| formula | symmetry | functional | result |
|---|---|---|---|
| Al2 Ge2 K1 Na1 | P4mm, No. 99 | GGA-PBEsol | E_f -0.19 eV/atom |
| LaIrH6 | R-3m | GGA-PBEsol | elastic modulus C33 118.2 GPa; elastic modulus C44 43.79 GPa; highest zone-center phonon frequency of the computed cell 2081 cm^-1; Hill-averaged Poisson ratio 0.233; longitudinal acoustic velocity (polycrystalline average) 4.238 km/s; v_t (polycrystal) 2.502 km/s |
| Al1 Co1 Fe1 Ga1 Hf2 Ni2 | Pmm2, No. 25 | MVS | magnetization M 0.38 Bohr magnetons per atom |
| Ag1 Co7 | P-6m2, No. 187 | GGA-PBEsol | magnetization M 1.41 Bohr magnetons per atom |